First-principles data

OFR2 run on Ba4CaSn3O12 [Im-3m], neutral O vacancy (next to 1 Ca and 1 Sn), 40-atom cell finished: density of states within about 0.4 eV of the Fermi level = 0.613 states/eV per atom
r²SCAN run on Ta3WO6 [R3], Hf substituting for Ta (site 3 of 3), 1 in 12 (remark: doubtful: the cells may differ in a second way, such as a distortion that only some of them made, so their differences needn't come from the stated change) finished: density of states within about 0.4 eV of the Fermi level = 0.315 states/eV per atom